Calculated properties

* BaPdGe3(100) surface (No. 107), 4.5 Å film: DFT-PBEsol surface energy 0.84 J/m²
* CoPdNi2(11-20) surface (No. 187), 6.4 Å film: vdW-DF-C09 (remark: doubtful: it includes the strain energy of another functional's geometry) surface energy 2.77 J/m²
* Fe2CoPt (I-4m2), (100) surface, 7.2 Å film: DFT-PBEsol surface energy 2.60 J/m²
* Sc2SiSe(11-20) surface (No. 166), 5.7 Å film: PET-OMAD-S (machine-learned potential) surface energy 1.46 J/m²
* Au6InSn3(110) surface (No. 36), 13.9 Å film: DFT-HSE06 (remark: doubtful: it includes the strain energy of another functional's geometry) surface energy 0.46 J/m²
* ordered AlP0.4As0.2Sb0.4(100) surface (No. 44), 4.1 Å film: DFT-HSE06 surface energy 0.59 J/m²
* Sr2Ca2In2N(110) surface (No. 141), 5.5 Å film: MACE-MPA-0 (machine-learned potential) surface energy 0.68 J/m²
* Cs3Au2Br (P4/mmm), (110) surface, 8.9 Å film: DFT-PBEsol surface energy 0.16 J/m²